Computed values

Compound, Symmetry, Case, measured, Theory, Calculated bandgap energy [eV]
Al4PbSi, R3m, -, -, DFT (PBEsol), 0.0
chalcopyrite MgN2Si, -, "uniaxial ε_[001] = +1%, ε_⊥ = 0", unstrained MgN2Si (Pna21): band gap 5.6 eV (X-ray emission and absorption), HSE06@PBE, 4.8